Simulation summary

TASK run on N_O point defect close to the interface of amorphous HfO2 on amorphous In3GaZn2O8, 0.5 Å from interface 1 in a-HfO2, coordinated by 2 Hf, 1 In and 1 Zn (remark: one site in one model; shallow levels aren't counted; includes a wider rearrangement of the stack; a more oxidized form may be more stable) finished: equilibrium charge state for EF = E_VBM of a-In3GaZn2O8 = 5 e, stable charge state with the Fermi level at the conduction band minimum of a-In3GaZn2O8 = -1 e
HISS run on interstitial O near the interface of amorphous Al2O3 on amorphous In3GaZn2O8, 2.8 Å into the amorphous In3GaZn2O8 from interface 1, bonded to 1 In + 1 O + 1 Zn at charge +2, bonded to 1 Al + 2 In + 1 Zn at charge -2 (remark: one site in one model; shallow levels aren't counted; its depth differs with its charge) finished: equilibrium charge state for EF = E_VBM of a-In3GaZn2O8 = 2 e, stable charge state with the Fermi level at the conduction band minimum of a-In3GaZn2O8 = -2 e